DFT results

crystal & space group & functional & remark & average electron effective mass [m₀] \\
\hline
Ga4AlP5 & I-4m2 & TASK & doubtful & 0.32 \\
MgBi2Te4 & R-3m & r²SCAN+D3(BJ) & doubtful & 0.16 \\
Sn3GeSi6 & R3m & HSEsol & - & 0.26 \\
In$_3$PAs$_2$ & I$\bar{4}$m2, no. 119 & r2SCAN & - & 0.03 \\
Zn2Si2P3Sb & C2 & PBEsol & - & 0.27 \\
InGaS2 & R3m & LDA & - & 0.15 \\
CuZn2AlTe4 & I-42m & PBEsol & - & 0.09 \\
Cs3Rb3ZnHg2Te3 & Imm2 & r2SCAN & doubtful & 0.37 \\
Cd$_2$Hg$_2$STe$_3$ & Pmm2, no. 25 & r2SCAN & doubtful: the gap is so narrow that the bands may be inverted & 0.03 \\
ordered Cd$_{0.25}$Mg$_{0.75}$O & R$\bar{3}$m, no. 166 & PBEsol+U & - & 0.33 \\
KBaYWO$_6$ & F$\bar{4}$3m, no. 216 & PBEsol & doubtful & 0.62 \\
KMgRhH$_6$ & F$\bar{4}$3m, no. 216 & mBEEF & - & 0.63 \\